DFT results

Ti2TaMoAl8 in Pmm2 was studied in GGA-PBEsol, where its electronic density of states near the Fermi level (within about 0.4 eV) equals 0.532 states/eV per atom.

Within DFT-LDA, Au substituting for Pt (site 3 of 3) in NbV4Pt5 in P4/mmm (10% Au) is found to have an electronic density of states near the Fermi level (within about 0.4 eV) of 0.878 states/eV per atom.

A W-for-Ta substitution (W_Ta) (next to 5 As, 3 P and 3 Ta) in Ta3MoAs4P4 in Cm (1/9 substitution) was studied in v2-sregTM, where its electronic density of states near the Fermi level (within about 0.4 eV) equals 0.354 states/eV per atom.

Within GGA-PBEsol, MgCdSSe in P4/mmm is found to have an electronic density of states near the Fermi level (within about 0.4 eV) of 0.116 states/eV per atom.

Within GGA-PBEsol, Na9Li6Mg in R3m (middle pair) is found to have an electronic density of states near the Fermi level (within about 0.4 eV) of 0.498 states/eV per atom.

MnPd4Cu3 in P4/mmm was studied in r2SCAN meta-GGA (remark: not the ground state), where its electronic density of states near the Fermi level (within about 0.4 eV) equals 0.358 states/eV per atom, its spin polarization ratio near the Fermi energy equals -0.43 % and its largest local magnetic moment (spin contribution) equals 4.226 μ_B.

Within GGA-PBEsol, a neutral C interstitial in Zr2Nb2C3 in R3m (28-atom cell) is found to have an electronic density of states near the Fermi level (within about 0.4 eV) of 0.390 states/eV per atom.

Within GGA-PBEsol, Co substituting for Ni in MgNiSn2 in Cmmm (1 in 9) is found to have an electronic density of states near the Fermi level (within about 0.4 eV) of 0.389 states/eV per atom.

Within SOGGA, a Ni-for-Pd substitution (Ni_Pd) in PdAu2Sn3 in R-3c (1/4 substitution) is found to have an electronic density of states near the Fermi level (within about 0.4 eV) of 0.379 states/eV per atom.

N substituting for C (site 1 of 3) in CrZrTaC3 in Imm2 (1 in 15) was studied in HSE06 hybrid DFT, where its electronic density of states near the Fermi level (within about 0.4 eV) equals 0.099 states/eV per atom, its spin polarization ratio near the Fermi energy equals -25.58 %, its total magnetic moment per cell equals 13.72 μ_B and its largest local magnetic moment (spin contribution) equals 2.610 μ_B.

A neutral Ti-on-Pd antisite in TiPdCuIn in F-43m (32-atom cell) was studied in GGA-PBEsol, where its electronic density of states near the Fermi level (within about 0.4 eV) equals 0.681 states/eV per atom.

Within GGA-PBEsol, LaIr2Zn2B in P4/mmm is found to have an electronic density of states near the Fermi level (within about 0.4 eV) of 0.297 states/eV per atom.

infinite-layer SrCuO2 was studied in r2SCAN+SOC, where its electronic density of states near the Fermi level (within about 0.4 eV) equals 0.184 states/eV per atom.

Zn substituting for Cu (site 1 of 4) in Cu9Sn2Sb in C2/m (1 in 36) was studied in HSE06 hybrid DFT, where its electronic density of states near the Fermi level (within about 0.4 eV) equals 0.206 states/eV per atom.

Within GGA-PBEsol, a Mn-for-Cu substitution (Mn_Cu) in θ-Al2Cu in I4/mcm (x_Mn = 6.25%) is found to have an electronic density of states near the Fermi level (within about 0.4 eV) of 0.395 states/eV per atom, a spin polarization ratio near the Fermi energy of -2.45 %, a total magnetic moment per cell of 1.465 μ_B and a largest local magnetic moment (spin contribution) of 1.301 μ_B.

Within MS-PBEl, B2 CoAl in Pm-3m is found to have an electronic density of states near the Fermi level (within about 0.4 eV) of 0.462 states/eV per atom.

V6CoRh in Pm-3 was studied in LDA (VWN), where its electronic density of states near the Fermi level (within about 0.4 eV) equals 1.049 states/eV per atom.

Within GGA-PBEsol, a Mn-for-Fe substitution (Mn_Fe) in FePtPdNi5 in P4/mmm (1/4 substitution) is found to have an electronic density of states near the Fermi level (within about 0.4 eV) of 1.221 states/eV per atom, a spin polarization ratio near the Fermi energy of -37.17 %, a total magnetic moment per cell of 25.99 μ_B and a largest local magnetic moment (spin contribution) of 3.151 μ_B.

A Ge-for-Al substitution (Ge_Al) in Co2AlSi2 in P-3m1 (1/9 substitution) was studied in HSE12, where its electronic density of states near the Fermi level (within about 0.4 eV) equals 0.202 states/eV per atom.

A Na-for-Ag substitution (Na_Ag) in Ti2Ag in I4/mmm (x_Na = 11.1%) was studied in r2SCAN meta-GGA, where its electronic density of states near the Fermi level (within about 0.4 eV) equals 0.788 states/eV per atom.

LiBa3Nb2O9 in P-3m1 was studied in HSE06 hybrid DFT, where its electronic density of states near the Fermi level (within about 0.4 eV) equals 0.509 states/eV per atom.

Within GGA-PBEsol, Na substituting for Ni (14-fold site) in Ti3Ni4 in R-3 (1 in 16) is found to have an electronic density of states near the Fermi level (within about 0.4 eV) of 0.980 states/eV per atom.

Within r2SCAN meta-GGA, a neutral Rh vacancy (V_Rh) (14-fold site) in Rh3In4 in R-3m (28-site supercell) is found to have an electronic density of states near the Fermi level (within about 0.4 eV) of 0.461 states/eV per atom.

Pd substituting for Ag (next to 8 Ca) in Ca6IrAg5 in C2/m (1 in 15) was studied in mBEEF, where its electronic density of states near the Fermi level (within about 0.4 eV) equals 0.522 states/eV per atom.